{"compound": "single Ag adatom at a densely packed step edge of W(110)", "method": "DFT (PBEsol)", "remark": "the same calculation in r2SCAN+rVV10 missed its lab check on barriers", "Ea for hopping on the upper terrace [eV]": 0.204, "Ea for hopping along the step foot [eV]": 0.238, "interlayer hopping barrier Ea, upper step edge → lower terrace [eV]": 0.393, "Ehrlich-Schwoebel (ES) barrier, hopping mechanism, as descent saddle minus terrace saddle [eV]": 0.250}
{"compound": "bare Mo(110)", "system": "Ru atom (bonded to 7 C, and to 3 Mo of the surface) of intact adsorbed (benzene)(1,3-cyclohexadiene)ruthenium, coverage 0.89 per nm²", "method": "r2SCAN+rVV10", "remark": "partly dissociated, with a bond stretched by over 18%", "Ru-C bond length (min) [Å]": 2.12, "Ru-C bond length (max) [Å]": 2.41, "minimum Ru–Mo bond distance to the substrate [Å]": 2.61, "length of the longest bond from ruthenium to surface molybdenum [Å]": 3.03, "height h above the top non-H atom of the adsorbate-free slab [Å]": 2.2}
{"compound": "gas-phase DEA reaction HOBr + e⁻ → BrO + H⁻", "method": "ωB97M-V//ωB97X-D3(BJ)", "remark": "not checked against measurements", "thermochemical threshold Eth(0 K) [eV]": 3.34}
{"compound": "amorphous SiO2 with 4.1 OH per nm²", "system": "reaction O-H* + SiHCl3 → O-SiCl3* + H2 (first ligand exchange), 1.45 nm² cell", "method": "RPBE//r2SCAN+rVV10", "remark": "not checked against measurements; one patch of a glass that a learned potential made", "E_ads before reaction (negative = bound) [eV]": 0.24, "reaction energy from separated reactants to separated products [eV]": -0.51, "reaction energy from separated reactants to separated products at the most favorable site found [eV]": -0.61, "relative energy of the adsorbed product state before desorption (separated reactants = 0) [eV]": -0.48, "volatile by-product desorption energy [eV]": -0.03}
{"compound": "gas-phase bond fission of GaHI2 yielding GaI2 + H", "method": "CCSD(T)//ωB97X-D3(BJ)", "remark": "not checked against measurements", "dissociation energy at 0 K [eV]": 3.08}
{"compound": "amorphous multicomponent oxide with In, Ga and Zn cations in a mole ratio of 4:1:1", "system": "O atom (bonded to 2 In and 1 Ga at 1.93 to 2.15 Å), sample 1, generated by quenching, no defect introduced", "method": "HSE06 on r2SCAN geometries", "remark": "such values missed their lab check; a learned potential made the glass", "¹⁷O quadrupolar coupling constant C_Q [MHz]": 3.22}
{"compound": "single Ir atom on freestanding InSe monolayer with one Se vacancy in the top Se layer", "system": "adsorption site on approach from below", "method": "r2SCAN+rVV10", "Bader charge on the Ir atom [e]": -0.37, "Hirshfeld moment on Ir [μB]": 0.50, "spin moment of the whole cell (N↑ − N↓) [μB]": 1, "shortest iridium–selenium distance [Å]": 2.31, "shortest iridium–indium distance [Å]": 2.53}
{"compound": "gas-phase reaction RhF5 → RhF4 + F", "method": "a collision-limit estimate on ωB97M-V//PBE0-D3(BJ) with Lindemann falloff", "remark": "not checked against measurements", "common logarithm of an upper bound to k in s⁻¹ at 300 °C, N2 bath gas at 100 Pa": 1.7}
{"compound": "indium(III) arsenide", "space_group": "F-43m", "system": "Si_As at the (110) APB, after shear displacement parallel to the boundary plane, starting from the ideal structure, defect charge q = -1", "method": "PBEsol on r2SCAN geometries", "remark": "not checked against measurements", "E_seg at the site nearest the fault plane, negative for binding [eV]": -0.416}
{"compound": "wurtzite GaN", "space_group": "P63mc", "system": "Ru on Ga's site", "method": "DFT (r2SCAN)", "closest ruthenium–nitrogen distance, charge state +3 [Å]": 1.88, "Δr(Ru) from the lattice site, q = +3 [Å]": 0.05, "closest ruthenium–nitrogen distance, charge state +2 [Å]": 1.90, "Δr(Ru) from the lattice site, q = +2 [Å]": 0.08, "closest ruthenium–nitrogen distance, charge state +1 [Å]": 1.95, "Δr(Ru) from the lattice site, q = +1 [Å]": 0.08}
{"compound": "CH3OH(ads) → CH2OH(ads) + H(ads) on Ir(111) at a F precoverage of 13.6 nm⁻²", "system": "lateral cell area: 1.03 nm²", "method": "rev-vdW-DF2", "remark": "this method missed its lab check on clean surfaces' barriers", "activation energy (Ea) relative to the adsorbed reactant state [eV]": 0.66, "reverse Ea relative to isolated adsorbed products [eV]": 0.66, "transition-state destabilisation relative to the clean surface, both energies referenced to the gas (positive = less stable) [eV]": -1.33}
{"compound": "gas-phase reaction SnMe3(dmp) → SnMe3 + dmp", "system": "dmp: 3-dimethylaminopropyl", "method": "r2SCAN-D4//PBE0-D3(BJ)", "remark": "not checked against measurements", "ΔH_diss(298 K) of the bond [kJ mol⁻¹]": 255.6}
{"compound": "the gas-phase dissociative electron attachment e⁻ + VO(OMe)3 → VO(OMe)2⁻ + OCH3", "method": "ωB97M-V//ωB97X-D3(BJ)", "remark": "not checked against measurements", "thermochemical threshold Eth(0 K) [eV]": 2.13}
{"compound": "4H-SiC", "space_group": "P63mc", "system": "Cu on Si's site, 4H polytype, charge -1, spin 1, on the hexagonal site of Si, about C3v symmetry, nucleus: Cu with 4 C at 2.00 to 2.03 Å, part of the defect and with the most spin", "method": "PBEsol on HSE06 geometries", "remark": "not fully relaxed", "net spin within the atom's Voronoi cell [electrons]": 0.517}
{"compound": "elementary step MoCl4(ads) + H(ads) → MoCl3(ads) + HCl(ads) on the Si-terminated (110) surface of Mo3Si", "method": "r2SCAN+rVV10//rev-vdW-DF2", "remark": "this method puts whole depositions too far uphill", "reaction energy relative to isolated adsorbed species, without coadsorbate interactions [eV]": 0.44}
{"compound": "Si0.5Ge0.5(100)-(2×1), with one H on each dimer atom", "system": "etch step (*Ge)2SiH2 → the surface without it + SiH2(g) (SiH2 leaving; once the site has reacted with 1 H2), at the Si that starts bonded to H at 1.49, H at 1.49, Ge at 2.38 and Ge at 2.38 Å, whose 2.38 Å bond breaks, 1.22 nm² cell", "method": "RPBE//r2SCAN+rVV10", "remark": "r2SCAN+rVV10 missed its lab check on barriers; no saddle was found; one random arrangement of the alloy", "kinetic barrier [eV]": 3.22}